Simulation summary

Task: estimate the ωB97X-D3(BJ) result for gaseous Pt(CO)2(CNMe) (name: dicarbonyl(methyl isocyanide)platinum).
Answer: smallest platinum–carbon internuclear separation (central atom to ligand) 1.924 Å, longest center-to-ligand Pt–C distance 2.008 Å, smallest angle subtended at platinum by two bonded carbon atoms 119 deg and largest ∠C–Pt–C 123 deg

Task: estimate the ωB97X-D3(BJ) result for gaseous PtMe2(cod) (name: (1,5-cyclooctadiene)dimethylplatinum).
Answer: smallest platinum–carbon internuclear separation (central atom to ligand) 2.058 Å, longest center-to-ligand Pt–C distance 2.234 Å, C–Pt–C valence angle 86 deg and C-Pt-cod angle 137 degrees